Computed values

r2SCAN run on monoclinic iron platinum silicide (FePtSi2) (No. 14) finished: theoretical E_g = 0.00 eV
r2SCAN run on monoclinic Ge2MoS7 (No. 3) finished: mass density = 3.20 g/cc, E_compound − E_competing phases = 37 meV per atom, cohesive energy = 3.90 eV atom⁻¹